AlNbO4 [Cmmm] was studied in DFT (PBE), where its formation energy equals -2.79 eV/atom.
ZrTi3O8 [C222] was studied in DFT (PBE), where its formation energy equals -3.15 eV/atom.
Measurements on TaC (Fm-3m) find a formation enthalpy of -35 kcal/mol (298 K). Within r2SCAN meta-GGA, rock-salt TaC [Fm-3m] is found to have a formation energy of -0.73 eV/atom.
Within PBE+U, CuNiTi2F11 [C2/m] is found to have a formation energy of -3.09 eV/atom.
Within DFT (PBE), CuAlCr4S8 [F-43m] is found to have a formation energy of -0.78 eV/atom.
Within SevenNet-l3i5 (machine-learned potential), OsFeSb3As [Pm] is found to have a formation energy of -0.08 eV/atom.
Within PBE+U, Eu2Pt6As3 [I41/amd] is found to have a formation energy of -0.69 eV/atom.
LiCoSc2 [Fm-3m] was studied in r2SCAN meta-GGA, where its formation energy equals -0.08 eV/atom.
CdRuP2 [R3m] was studied in DFT (PBEsol), where its formation energy equals 0.09 eV/atom.
GeSi7C8 [P3m1] was studied in revPBE (remark: doubtful: it includes the strain energy of another functional's geometry), where its formation energy equals -0.14 eV/atom.
Within PBE+D3(BJ), MgZnO2 [R-3m] (remark: doubtful: it includes the strain energy of another functional's geometry) is found to have a formation energy of -2.03 eV/atom.
Within revPBE, YTaFe4 [P-6m2] (FM spin arrangement) (remark: doubtful: it includes the strain energy of another functional's geometry) is found to have a formation energy of -0.05 eV/atom.
CuIn2Al3O8 [Cm] was studied in MACE-MPA-0 (machine-learned potential), where its formation energy equals -2.27 eV/atom.
Within r2SCAN meta-GGA, Al4P3As [Amm2] is found to have a formation energy of -0.71 eV/atom.
Within rev-vdW-DF2, W3TiSe5Te3 [P3m1] is found to have a formation energy of -0.46 eV/atom.
Experiment gives GeSb2Te4 (phase not stated) a formation enthalpy of -92 kJ/mol, or -0.136 eV/atom. GeSb2Te4 [R3m] was studied in rev-vdW-DF2, where its formation energy equals -0.11 eV/atom.
Y2Sc3InAs6 [Cm] was studied in PET-OMat-S (machine-learned potential), where its formation energy equals -1.13 eV/atom.
Within DFT (PBEsol), MnFePd3Ni3 [Pmmm] is found to have a formation energy of -0.09 eV/atom.
TaVO5 [I4mm] was studied in r2SCAN meta-GGA (remark: doubtful: it includes the strain energy of another functional's geometry), where its formation energy equals -2.57 eV/atom.
Within DFT-LDA, Al2Sc2InN5 [C2/m] is found to have a formation energy of -1.47 eV/atom.
Measurements on NbO2 (P42/mnm) find a formation enthalpy of -190.9 kcal/mol (tetragonal, TiO2 type, 298 K). Within RPBE, rutile NbO2 (remark: doubtful: it includes the strain energy of another functional's geometry) is found to have a formation energy of -2.34 eV/atom.
Within r2SCAN+rVV10, Ni2P2S3Se3 [R3] is found to have a formation energy of -0.38 eV/atom.
Within DFT (PBEsol), BaPbZr2O6 [Pm] is found to have a formation energy of -2.98 eV/atom.
Within DFT (PBE), ZrHfSi2 [Pmc21] is found to have a formation energy of -0.88 eV/atom.